DFT results

HSE gives C on Si's site next to N on Si's site in diamond cubic Si (Fd-3m) (charge 0, spin 1/2, about C3v symmetry, nucleus: Si with 4 Si at 2.35 to 2.36 Å, 4.03 Å from the atom with the most spin, mean of 3 alike) (remark: sensitive to the k-mesh) a net spin on the atom (in its Voronoi cell) of 0.000 electrons, a net s spin on the atom (in its PAW sphere) of -0.001 electrons, a net p spin on the atom (in its PAW sphere) of -0.001 electrons and a net d spin on the atom (in its PAW sphere) of 0.001 electrons.